Task: estimate the r2SCAN result for a (102)-oriented surface of Ho4NiRh3 (space group Pmmm, orthorhombic) (non-spin-polarized).
Answer: surface energy σ 1.42 J/m^2

Q: What does r2SCAN give for a (10-10)-oriented surface of α-aluminum fluoride (space group R-3c, rhombohedral)?
A: The surface energy σ is 1.09 J/m^2.

Q: What does r2SCAN give for a (111)-oriented surface of Pb8Te (space group I4/mmm, tetragonal)?
A: The surface energy σ is 0.24 J/m^2.

Q: What does r²SCAN+U give for a (010)-oriented surface of GdBi3Fe4O12 (space group Pm, monoclinic)?
A: The surface energy σ is 0.77 J/m^2.

Task: estimate the r²SCAN+D4 result for a (100)-oriented surface of P4O7Se (space group P-1, triclinic).
Answer: surface energy σ 0.12 J/m^2

Task: estimate the r2SCAN result for a (101)-oriented surface of Hf2Zn (space group I4/mmm, tetragonal).
Answer: surface energy σ 2.09 J/m^2

Task: estimate the r2SCAN result for a (301)-oriented surface of ZrPt8 (space group I4/mmm, tetragonal).
Answer: surface energy σ 1.81 J/m^2

Task: estimate the r2SCAN result for a (331)-oriented surface of half-Heusler TiFeSb.
Answer: surface energy σ 1.61 J/m^2

Task: estimate the r2SCAN result for a (212)-oriented surface of CoGa3 (space group P4_2/mnm, tetragonal) (non-spin-polarized).
Answer: surface energy σ 1.19 J/m^2

Task: estimate the r2SCAN result for a (111)-oriented surface of C49-titanium disilicide.
Answer: surface energy σ 1.68 J/m^2

Q: What does r2SCAN give for a (010)-oriented surface of Ti2CuSi4 (space group Cmcm, orthorhombic)?
A: The surface energy σ is 1.79 J/m^2.

Task: estimate the r2SCAN result for the (104) surface of Mn3Al5 (space group P4/mmm).
Answer: surface energy σ 1.31 J/m^2

Task: estimate the r²SCAN+rVV10 result for the (010) surface of Ag2CdGeS4 (space group Pmn21).
Answer: surface energy σ 0.33 J/m^2

Q: What does r²SCAN+rVV10 give for a (211)-oriented surface of Li2BeI4 (space group I-42m, tetragonal)?
A: The surface energy σ is 0.21 J/m^2.

Q: What does r2SCAN give for the (001) surface of Ag3PS4 (space group I-42m)?
A: The surface energy σ is 0.27 J/m^2.

Task: estimate the r2SCAN result for a (100)-oriented surface of ZrNiPb half-Heusler (non-spin-polarized) (remark: may be polar).
Answer: surface energy σ 1.81 J/m^2

Task: estimate the r2SCAN result for a (201)-oriented surface of Na4VO4 (space group P-1, triclinic).
Answer: surface energy σ 0.53 J/m^2

Task: estimate the r2SCAN result for a (113)-oriented surface of MgNi2Si2 (space group Cmcm, orthorhombic) (non-spin-polarized).
Answer: surface energy σ 1.18 J/m^2

Task: estimate the r²SCAN+rVV10 result for a (10-10)-oriented surface of barium hexafluorostannate (space group R-3m, rhombohedral).
Answer: surface energy σ 0.47 J/m^2

Q: What does r2SCAN give for a (110)-oriented surface of MnAu (space group P4/mmm, tetragonal)?
A: The surface energy σ is 1.17 J/m^2.

Task: estimate the r2SCAN result for a (112)-oriented surface of Th4NiGe8 (space group Pmm2, orthorhombic) (non-spin-polarized).
Answer: surface energy σ 1.09 J/m^2

Q: What does r2SCAN give for a (100)-oriented surface of zircon-type scandium phosphate?
A: The surface energy σ is 0.75 J/m^2.

Q: What does r2SCAN give for a (11-21)-oriented surface of Hf6RuGa2 (space group P-62m, hexagonal)?
A: The surface energy σ is 1.91 J/m^2.

Q: What does r2SCAN give for the (100) surface of ZnZr6N3 (space group P21/m)?
A: The surface energy σ is 1.69 J/m^2.

Task: estimate the r²SCAN+rVV10 result for a (112)-oriented surface of CuMgInTe3 (space group I-42d, tetragonal) (remark: may be polar).
Answer: surface energy σ 0.55 J/m^2

Task: estimate the r2SCAN result for a (103)-oriented surface of YMn2Ge2 (space group I4/mmm, tetragonal).
Answer: surface energy σ 1.01 J/m^2

Q: What does r2SCAN give for a (101)-oriented surface of MnRh4 (space group I4/m, tetragonal)?
A: The surface energy σ is 2.46 J/m^2.

Q: What does r2SCAN give for a (40-3)-oriented surface of V8MoCr2 (space group C2/m, monoclinic)?
A: The surface energy σ is 2.67 J/m^2.

Task: estimate the r2SCAN result for a (113)-oriented surface of FePd6Bi (space group P4/mmm, tetragonal).
Answer: surface energy σ 1.31 J/m^2

Task: estimate the r²SCAN+D4 result for a (100)-oriented surface of diphosphorus tetrabromide (space group P-1, triclinic).
Answer: surface energy σ 0.09 J/m^2

Q: What does r2SCAN give for a (100)-oriented surface of Hf2TcZn (space group Fm-3m, cubic)?
A: The surface energy σ is 2.37 J/m^2.

Task: estimate the r2SCAN result for a (10-12)-oriented surface of Sc3Sb2S (space group P-3m1, trigonal).
Answer: surface energy σ 0.52 J/m^2